Relaxed structures from a DFT study of one Kr atom in amorphous Ta2O5

They can include metastable forms, forms that only their symmetry keeps from distorting, and reference structures, such as a clean host or a free molecule. Many lattices were held, and may come from another functional. Learned potentials proposed many of the starting structures, and made any amorphous part.

A cell of the film with one added Kr (1 Kr, 75 O and 30 Ta atoms), relaxed in r2SCAN+rVV10:
106
Lattice="11.1904 -0.1699 0.1447 -0.1699 11.0845 -0.0022 0.1446 -0.0031 11.2043" pbc="T T T"
O 7.973 1.113 0.301
O 1.666 4.679 0.552
Ta 5.53 8.945 0.557
Ta 0.669 6.273 0.861
O 9.156 8.604 0.855
O 2.69 7.304 1.052
O 5.707 1.467 1.224
O 0.445 8.219 1.34
O 4.017 9.979 1.261
O 6.819 10.152 1.321
Ta 2.302 9.156 1.489
O 3.519 2.658 1.588
O 10.167 5.588 1.602
Ta 4.505 6.12 1.569
O 0.813 10.477 2.01
O 9.104 10.786 1.973
O 5.169 7.847 2.118
O 5.896 5.17 2.334
Ta 10.259 9.183 2.303
Ta 7.608 0.863 2.387
O 7.49 2.806 2.513
Ta 4.541 1.674 2.87
O 3.338 5.514 2.933
O 0.895 6.158 2.887
O 0.487 1.555 3.142
O 10.139 3.549 3.37
O 9.71 7.679 3.418
O 2.354 9.253 3.445
O 6.096 0.507 3.453
Ta 10.176 5.461 3.548
O 8.236 5.356 3.597
O 3.093 0.799 3.698
Ta 6.826 4.137 3.706
Ta 1.354 0.017 3.909
O 8.789 1.061 3.944
O 5.065 3.079 3.889
O 10.631 9.766 4.25
Ta 2.197 5.786 4.434
Ta 10.29 2.023 4.457
O 4.606 9.606 4.812
O 0.371 4.979 4.874
O 7.878 9.236 5.026
O 7.576 3.102 5.194
O 3.862 6.846 5.197
O 1.514 7.433 5.164
Ta 2.999 8.693 5.341
O 0.528 1.075 5.448
O 9.823 6.309 5.39
Ta 9.454 8.264 5.393
O 2.726 4.308 5.48
O 6.124 5.084 5.576
O 1.743 10.238 5.743
Ta 6.172 9.852 5.895
O 7.184 0.467 6.135
O 10.092 2.99 6.071
O 5.926 7.951 6.222
Ta 10.465 4.803 6.696
Ta 5.206 6.304 6.716
O 10.68 8.871 6.74
O 9.714 0.105 6.875
Ta 7.173 3.601 6.946
Ta 0.169 10.857 6.927
O 8.461 7.599 7.006
O 4.795 10.826 7.149
O 5.615 2.501 7.247
O 3.332 8.659 7.227
O 3.091 2.148 7.329
O 8.687 4.795 7.329
Ta 2.589 3.972 7.413
O 0.748 4.128 7.493
O 3.608 5.636 7.515
O 11.114 6.353 7.744
Ta 8.111 0.452 7.834
O 7.096 9.663 7.77
O 8.127 2.346 8.038
O 6.053 4.839 8.084
Ta 4.567 1.213 8.18
O 0.581 0.986 8.386
O 5.901 7.124 8.548
O 0.941 9.672 8.534
Ta 7.761 7.992 8.681
Ta 0.132 7.795 8.881
O 3.111 0.089 9.038
Ta 3.067 9.179 9.049
O 6.389 0.793 9.206
O 2.785 3.945 9.316
O 9.585 8.398 9.305
O 2.079 7.63 9.365
O 8.757 10.947 9.426
O 7.923 6.29 9.79
Ta 6.235 5.572 9.897
Ta 1.224 0.299 10.059
O 4.593 2.22 10.132
O 4.604 9.079 10.086
Kr 10.187 3.337 10.352
O 7.244 9.039 10.393
O 6.886 3.789 10.482
O 11.195 6.514 10.535
Ta 6.478 1.986 10.716
O 1.847 1.842 10.898
O 2.037 9.839 10.88
O 10.659 10.706 11.016
Ta 3.057 3.376 11.093
O 4.525 4.888 11.195
O 5.734 6.984 11.169
Ta 8.682 10.227 11.2

A cell of the film with one added Kr (1 Kr, 75 O and 30 Ta atoms), relaxed in r2SCAN+rVV10:
106
Lattice="11.1904 -0.1699 0.1447 -0.1699 11.0845 -0.0022 0.1446 -0.0031 11.2043" pbc="T T T"
O 5.644 6.977 0.16
O 8.024 1.192 0.315
O 1.522 4.523 0.545
Ta 5.424 9.022 0.513
Ta 0.597 6.176 0.848
O 2.496 7.039 0.85
O 9.194 8.58 0.879
O 3.973 10.198 1.124
O 5.737 1.553 1.224
O 6.745 10.265 1.215
O 0.487 8.151 1.394
Ta 4.321 6.039 1.507
Ta 2.444 8.954 1.487
O 3.497 2.646 1.597
O 10.061 5.606 1.641
O 4.343 8.015 1.906
O 0.908 10.401 2.012
O 9.056 10.737 2.003
Ta 10.337 9.169 2.31
Ta 7.618 0.909 2.371
O 5.762 5.234 2.407
O 7.471 2.847 2.548
Ta 4.534 1.634 2.851
O 3.25 5.457 2.937
O 0.857 6.054 2.889
Kr 6.958 7.867 2.947
O 0.512 1.509 3.137
O 6.109 0.498 3.42
O 10.15 3.526 3.367
O 2.396 9.165 3.434
O 9.811 7.667 3.474
O 8.195 5.311 3.636
Ta 10.138 5.445 3.571
O 3.127 0.739 3.716
Ta 6.746 4.143 3.729
O 8.794 1.086 3.941
O 5.019 3.038 3.889
Ta 1.214 11.06 3.893
O 10.664 9.77 4.252
Ta 10.314 2.006 4.447
Ta 2.143 5.738 4.461
O 4.65 9.569 4.847
O 0.338 4.944 4.912
O 7.482 3.1 5.23
O 3.861 6.809 5.202
O 1.5 7.4 5.173
O 7.965 9.279 5.198
Ta 3.017 8.649 5.311
O 9.775 6.264 5.418
Ta 9.501 8.245 5.445
O 0.556 1.058 5.46
O 2.686 4.262 5.506
O 6.076 5.079 5.627
O 1.771 10.195 5.737
Ta 6.172 9.846 5.995
O 10.043 2.948 6.069
O 7.193 0.465 6.196
O 5.953 7.924 6.281
Ta 10.424 4.751 6.72
Ta 5.175 6.291 6.774
O 10.72 8.867 6.775
O 9.745 0.106 6.947
Ta 0.202 10.867 6.943
Ta 7.128 3.586 6.99
O 8.497 7.57 7.062
O 3.359 8.604 7.211
O 4.805 10.789 7.202
O 5.584 2.482 7.311
O 3.069 2.097 7.375
Ta 2.551 3.923 7.437
O 8.658 4.759 7.37
O 0.702 4.074 7.529
O 3.573 5.589 7.533
O 11.08 6.317 7.738
O 7.113 9.653 7.838
Ta 8.131 0.451 7.89
O 8.096 2.341 8.117
O 6.04 4.847 8.136
Ta 4.551 1.182 8.245
O 0.611 0.915 8.458
O 5.87 7.12 8.634
O 0.969 9.62 8.552
Ta 7.779 7.976 8.716
Ta 0.119 7.749 8.875
Ta 3.038 9.095 9.014
O 3.13 0.008 9.085
O 6.383 0.755 9.245
O 2.74 3.895 9.335
O 2.064 7.528 9.271
O 9.589 8.4 9.337
O 8.758 10.938 9.49
O 7.931 6.283 9.827
Ta 6.234 5.604 9.96
Ta 1.234 0.159 10.121
O 4.587 2.192 10.145
O 4.597 8.996 10.062
O 7.227 8.996 10.431
O 6.868 3.821 10.511
O 11.159 6.463 10.521
Ta 6.519 1.997 10.717
O 1.836 1.729 10.934
O 2.039 9.655 10.888
Ta 2.978 3.277 11.099
O 10.662 10.635 11.077
O 4.444 4.869 11.17
Ta 8.655 10.179 11.244

A cell of the film with one added Kr (1 Kr, 75 O and 30 Ta atoms), relaxed in r2SCAN+rVV10:
106
Lattice="11.1904 -0.1699 0.1447 -0.1699 11.0845 -0.0022 0.1446 -0.0031 11.2043" pbc="T T T"
O 4.215 4.818 0.29
Ta 5.47 8.986 0.571
O 1.515 4.64 0.717
Ta 0.581 6.33 0.802
O 9.139 8.557 0.941
O 5.847 1.282 0.998
O 2.632 7.413 1.06
O 3.364 2.135 1.248
O 0.414 8.297 1.294
O 6.871 10.107 1.321
Ta 2.258 9.293 1.427
O 10.05 5.723 1.508
O 3.996 10.269 1.452
Ta 4.34 6.183 1.706
O 0.718 10.545 2.022
O 9.15 10.759 1.977
O 7.68 2.718 2.102
O 4.978 7.991 2.145
Ta 7.65 0.759 2.277
O 5.867 5.313 2.345
Ta 10.258 9.168 2.381
Ta 4.456 1.205 2.486
O 3.112 5.377 2.872
O 0.721 6.259 2.867
O 0.499 1.688 3.086
O 5.181 2.792 3.077
O 9.993 3.589 3.112
O 6.172 0.398 3.327
Ta 6.847 3.899 3.266
O 2.278 9.411 3.406
Ta 9.996 5.505 3.495
O 9.692 7.658 3.47
O 8.105 5.314 3.581
O 3.051 0.873 3.726
Ta 1.305 0.136 3.904
O 8.811 1.114 3.87
Ta 10.246 2.175 4.297
O 10.616 9.749 4.321
Ta 1.957 5.974 4.356
O 0.123 4.849 4.736
O 3.591 7.075 4.659
O 7.284 3.101 4.937
O 4.611 9.693 4.926
Kr 4.795 4.467 5.044
O 7.852 9.03 4.985
O 1.261 7.578 5.124
Ta 2.929 8.74 5.243
O 0.327 1.18 5.413
O 9.75 6.306 5.443
Ta 9.574 8.23 5.487
O 2.287 4.643 5.655
O 1.679 10.406 5.7
O 9.61 3.125 5.913
Ta 6.236 9.509 5.882
O 6.999 0.264 6.199
O 5.729 7.665 6.229
O 6.884 5.135 6.656
Ta 7.704 3.395 6.79
Ta 10.573 4.793 6.768
O 9.415 10.832 6.756
O 10.888 8.757 6.872
Ta 0.114 10.884 6.869
O 8.612 7.709 7.11
O 3.202 8.709 7.106
O 3.377 2.488 7.267
O 6.006 2.564 7.325
Ta 5.463 6.165 7.336
O 0.616 3.821 7.518
Ta 2.501 4.116 7.51
O 3.63 5.723 7.491
O 0.347 6.423 7.473
O 4.546 10.728 7.629
O 9.018 4.609 7.741
Ta 8.034 0.214 7.794
O 6.906 9.454 7.762
O 8.415 2.052 8.06
Ta 4.724 1.44 8.241
O 0.391 1.051 8.293
O 1.107 9.877 8.463
Ta 0.498 7.857 8.67
O 6.172 7.191 8.767
Ta 3.216 9.625 8.85
O 5.608 4.787 8.859
Ta 8.062 8.094 8.861
O 3.051 0.498 9.13
O 6.515 0.757 9.176
O 8.673 10.241 9.23
O 2.325 7.947 9.291
O 2.682 4.07 9.402
O 9.954 8.182 9.402
O 8.139 6.352 9.85
Ta 1.141 0.469 9.991
O 4.802 2.339 10.023
Ta 6.477 5.594 10.245
O 0.426 6.632 10.206
O 4.563 9.321 10.191
O 7.222 8.874 10.548
Ta 6.676 2.012 10.651
O 1.527 2.076 10.786
O 7.112 3.839 10.838
O 2.03 10.085 10.908
O 10.581 10.722 10.9
Ta 2.93 3.477 11.174
Ta 8.725 10.112 11.201
O 8.263 0.969 11.3
O 5.606 6.99 11.273
